Computed values

With PET-OMAD-S (machine-learned potential), we obtain for ZnMg2Si(010) [Amm2] (9.7 Å thin film) an E_surf of 0.89 J/m^2. With DFT-r2SCAN, we obtain for Mg2Pt5AsP [P4mm] an average volume per atom of 16.0 Å^3/atom.